Simulation summary

HSE06 hybrid DFT gives InNiSc2 (P4/mmm, tetragonal) a mean density of states in a window of roughly ±0.4 eV centred on EF of 0.419 states/eV per atom.
r2SCAN+D3(BJ) gives Be_{Mg} (4-fold site) in majindeite (Mo3Mg2O8) (substituted fraction x = 1/4) (remark: doubtful: this method may have relaxed the cell to another structure than the given one) a computed largest energy gap near the Fermi level of 1.042 eV and a computed highest occupied to lowest unoccupied eigenvalue gap of 1.042 eV.
r2SCAN meta-GGA predicts that Zr3CAs (Cmcm) has a heat of formation of -1.1 eV per atom.
r2SCAN meta-GGA predicts that the (010) surface plane of HgAg2SiSe3Te (Cm, monoclinic) (film thickness 8.3 Å) has an electron affinity χ of 4.2 eV.
HSE06 hybrid DFT predicts that the (100) surface plane of Ga2InP3 (C2/m, monoclinic) (film thickness 17.9 Å) has a computed bandgap of 1.1 eV.
r2SCAN+rVV10 gives Ir3Mn (Pm-3m, cubic) a net magnetization of 0.6 μ_B/atom.
r2SCAN meta-GGA gives Ag_{Zn} in ZnNaRbS2 (C2/c, monoclinic) (substituted fraction x = 1/6) a net spin magnetisation per cell of 1 μB and a maximum local spin moment of 0.209 μB.
r2SCAN meta-GGA predicts that Sb substituting for Te in HfTeH2 (R3m) (1 in 16) has a computed largest energy gap near the Fermi level of 0.454 eV and a computed highest occupied to lowest unoccupied eigenvalue gap of 0.000 eV.
DFT (PBEsol) predicts that AlInCu2Se4 (Fmm2, orthorhombic) has a cell volume per atom of 23 Å³ per atom.
r2SCAN+SOC gives the (10-10) surface of Y2Pt3Cu (P63/mmc) (4.7 Å film) (remark: doubtful: it includes the strain energy of another functional's geometry) a surface energy of 1.6 J/m².
DFT (PBEsol) predicts that Bi_{Ge} (site 10 of 12) in ordered Sn0.25Ge0.75 (Cm, monoclinic) (substituted fraction x = 1/36) has a mean density of states in a window of roughly ±0.4 eV centred on EF of 0.143 states/eV per atom.
PET-OMAD-S (machine-learned potential) gives the (11-20) surface plane of Ga2AgAu4La (R-3m, rhombohedral) (film thickness 4.4 Å) a surface energy of 0.8 J/m².